Calculated properties

r2SCAN run on Ni3Pt12Zn [P4/mmm] finished: states at the Fermi level per eV per atom of its element (Ni 3d) = 1.90, states at the Fermi level per eV per atom of its element (Pt 5d) = 1.00, states at the Fermi level per eV per atom of its element (Zn 3d) = 0.010
r2SCAN+U run on Li2Ni(PO4)F [Pnma] finished: formation energy = -2.47 eV per atom